Calculated properties

Q: What does r²SCAN+rVV10 give for a surface Zn atom (bonded to 4 O; 1.3 Å below the adsorbate-free surface's top heavy atom) beside the adsorbed product of the step O-Sn(OMe)3* + H2O → O-Sn(OH)(OMe)2* + MeOH (earlier: Sn(OMe)4 monomer binds at O-H and loses OMe as MeOH) on hydroxylated wz-ZnO(0001) (5.6 μ-OH nm⁻²) (coverage 0.92 per nm²) (remark: the slab has an unscreened polarization field; the product may have lower forms)?
A: The shortest bond length Zn-O is 1.96 Å and the longest bond length Zn-O is 2.13 Å.